Simulation summary

* cyclic surface species [C(CH(CH3)2)CHCHC(CH2)CHCH] on Ru(0001): rev-vdW-DF2 (remark: this method missed its lab check) formation energy ΔE_f with respect to gaseous CH4 and H2 5.91 eV
* low-density amorphous InGaZnO4 (5.53 g/cm³) containing one interstitial O2 molecule, void-adjacent site where it sits as triplet O2 in charge state 0, neither O bonded to a metal, E_F at the CBM, relative to O2 gas: HSE06 (relaxed in HSE06) (remark: a learned potential made the glass; not checked against measurements, and a related check on crystals missed; without dispersion; one site in one model) defect formation energy E^f[X^q] for q = 0 0.62 eV, defect formation energy E^f[X^q] for q = -2 -0.55 eV